First-principles data

Crystal & Space group & System & Functional & Remark & Result \\
\hline
wurtzite GaN & - & defect pair of silicon at the gallium position and a gallium vacancy (Si$_{Ga}$–V$_{Ga}$), charge 0, spin 1, about C1 symmetry, nucleus: N with 3 Ga at 1.92 to 1.93 Å, with the most spin & DD-PBE0 on HSE06 geometries & the ground state is unsure & isotropic ¹⁴N hyperfine coupling a 16.6 MHz; axial ¹⁴N hyperfine coupling b (A∥ = a + 2b) 18.6 MHz; quadrupole coupling eQVzz/h of ¹⁴N 3.98 MHz; net spin on the atom (in its Voronoi cell) 0.817 electrons \\
beta-Si$_3$N$_4$ & - & defect pair of carbon at the silicon position and a nitrogen vacancy (C$_{Si}$–V$_{N}$), charge -2, spin 1/2, on the N site with 3 Si at a mean 1.74 Å, about C1 symmetry, nucleus: N with 1 C at 1.45 Å and 2 Si at 1.72 to 1.75 Å, 1.45 Å from the atom with the most spin & DD-PBE0 on HSE06 geometries & - & isotropic ¹⁴N hyperfine coupling a 0.59 MHz; axial ¹⁴N hyperfine coupling b (A∥ = a + 2b) 1.44 MHz; quadrupole coupling eQVzz/h of ¹⁴N -3.46 MHz; net spin on the atom (in its Voronoi cell) 0.035 electrons \\
monoclinic HfO$_2$ & - & defect pair of nitrogen at the oxygen position and nitrogen at the oxygen position (N$_{O}$–N$_{O}$), charge +1, spin 1/2, on the O site with 3 Hf at a mean 2.08 Å and the O site with 3 Hf at a mean 2.08 Å, about C1 symmetry, nucleus: N with 1 N at 1.36 Å and 2 Hf at 2.10 to 2.19 Å, part of the defect and with the most spin & DD-PBE0 on HSE06 geometries & - & isotropic ¹⁴N hyperfine coupling a 24.1 MHz; axial ¹⁴N hyperfine coupling b (A∥ = a + 2b) 30.2 MHz; quadrupole coupling eQVzz/h of ¹⁴N -4.49 MHz; net spin on the atom (in its Voronoi cell) 0.600 electrons \\
monoclinic ZrO$_2$ & - & nitrogen interstitial defect (N$_{i}$), charge -2, spin 1/2, about C1 symmetry, nucleus: N with 3 Zr at 2.12 to 2.18 Å and 2 O at 2.20 to 2.42 Å, part of the defect and with the most spin & PBEsol on HSE06 geometries & this charge is never the stable one & isotropic ¹⁴N hyperfine coupling a 15.1 MHz; axial ¹⁴N hyperfine coupling b (A∥ = a + 2b) 30.1 MHz; quadrupole coupling eQVzz/h of ¹⁴N 4.57 MHz; net spin on the atom (in its Voronoi cell) 0.658 electrons \\
wurtzite AlN & P6$_3$mc & defect pair of an aluminum vacancy and a hydrogen interstitial defect (V$_{Al}$–H$_{i}$), charge -1, spin 1/2, about Cs symmetry, nucleus: N with 4 Al at 1.89 to 1.93 Å, 2.87 Å from the atom with the most spin, mean of 2 alike & PBEsol on HSE06 geometries & - & isotropic ¹⁴N hyperfine coupling a 2.81 MHz; axial ¹⁴N hyperfine coupling b (A∥ = a + 2b) 2.04 MHz; quadrupole coupling eQVzz/h of ¹⁴N 0.12 MHz; net spin on the atom (in its Voronoi cell) 0.038 electrons \\
sinoite (Si$_2$N$_2$O) & - & copper at the silicon position (Cu$_{Si}$), charge -2, spin 1/2, about C1 symmetry, nucleus: N with 2 Si at 1.64 Å and 1 Cu at 2.02 Å, 2.02 Å from the atom with the most spin & HSE06 & - & isotropic ¹⁴N hyperfine coupling a 5.86 MHz; axial ¹⁴N hyperfine coupling b (A∥ = a + 2b) 1.54 MHz; quadrupole coupling eQVzz/h of ¹⁴N -1.33 MHz; field-gradient asymmetry η 0.64; net spin on the atom (in its Voronoi cell) 0.021 electrons; net s spin on the atom (in its PAW sphere) 0.002 electrons \\
hexagonal BN & - & boron vacancy (V$_{B}$), at the measured lattice, charge -1, spin 1, about D3h symmetry, nucleus: N with 2 B at 1.40 Å, with the most spin, mean of 3 alike & r2SCAN on HSE06 geometries & in a test radical the isotropic part was over 25% off the all-electron value & isotropic ¹⁴N hyperfine coupling a 60.2 MHz; axial ¹⁴N hyperfine coupling b (A∥ = a + 2b) 14.8 MHz \\
B4 ZnO & - & defect pair of fluorine at the oxygen position and nitrogen at the oxygen position (F$_{O}$–N$_{O}$), charge +1, spin 1/2, about Cs symmetry, nucleus: N with 4 Zn at 1.91 to 2.04 Å, part of the defect and with the most spin & PBEsol on HSE06 geometries & - & isotropic ¹⁴N hyperfine coupling a 13.3 MHz; axial ¹⁴N hyperfine coupling b (A∥ = a + 2b) 20.6 MHz; quadrupole coupling eQVzz/h of ¹⁴N 3.42 MHz; net spin on the atom (in its Voronoi cell) 0.449 electrons \\
sapphire (Al$_2$O$_3$) & - & nitrogen interstitial defect (N$_{i}$), charge 0, spin 1/2, about C1 symmetry, nucleus: N with 1 O at 1.31 Å and 3 Al at 1.87 to 2.04 Å, part of the defect and with the most spin & r2SCAN on HSE06 geometries & in a test radical the isotropic part was over 25% off the all-electron value & isotropic ¹⁴N hyperfine coupling a 26.5 MHz; axial ¹⁴N hyperfine coupling b (A∥ = a + 2b) 27.1 MHz \\
zircon-type HfSiO$_4$ & - & nitrogen at the oxygen position (N$_{O}$), charge 0, spin 1/2, about Cs symmetry, nucleus: N with 1 Si at 1.71 Å and 2 Hf at 2.16 to 2.27 Å, part of the defect and with the most spin & DD-PBE0 on HSE06 geometries & - & isotropic ¹⁴N hyperfine coupling a 21.8 MHz; axial ¹⁴N hyperfine coupling b (A∥ = a + 2b) 38.7 MHz; quadrupole coupling eQVzz/h of ¹⁴N 6.08 MHz; net spin on the atom (in its Voronoi cell) 0.869 electrons \\
4H-SiC & P63mc & N on C's site next to interstitial H, 4H polytype, charge +1, spin 1/2, on the quasi-cubic site of C, about Cs symmetry, nucleus: N with 4 Si at 1.89 to 1.92 Å, part of the defect, 2.3 Å from the atom with the most spin & r2SCAN on HSE06 geometries & this charge is never the stable one; in a test radical the isotropic part was over 25% off the all-electron value & isotropic ¹⁴N hyperfine coupling a 8.07 MHz; axial ¹⁴N hyperfine coupling b (A∥ = a + 2b) 1.22 MHz \\
diamond cubic Si & - & defect pair of a substitutional nitrogen dopant and a substitutional tin dopant (N$_{Si}$–Sn$_{Si}$), charge 0, spin 1/2, about C3v symmetry, nucleus: N with 3 Si at 1.86 to 1.87 Å, part of the defect, 2.84 Å from the atom with the most spin & HSE06 & - & isotropic ¹⁴N hyperfine coupling a 83.1 MHz; axial ¹⁴N hyperfine coupling b (A∥ = a + 2b) 3.78 MHz; quadrupole coupling eQVzz/h of ¹⁴N -2.48 MHz; field-gradient asymmetry η 0.00; net spin on the atom (in its Voronoi cell) 0.122 electrons; net s spin on the atom (in its PAW sphere) 0.026 electrons \\